First-principles data

- GeBi4Se7 in P-3m1, Zn substituting for Bi (ZnBi) (site 2 of 2), 1/12 substitution: rev-vdW-DF2 substitution energy 0.58 eV
- TiCu3 in P6_3/mmc, Li substituting for Cu (LiCu), 1/18 substitution: HSE06 (remark: doubtful: this method may have relaxed the cell to another structure than the given one) substitution energy -0.02 eV
- TiTaCr4 in F-43m, Sc substituting for Ti (ScTi), 1/4 substitution: r²SCAN substitution energy 0.72 eV
- V2Si2O7 in C2/m, B substituting for Si, 1 in 6: GAM (remark: doubtful: it includes the strain energy of another functional's geometry) substitution energy 2.47 eV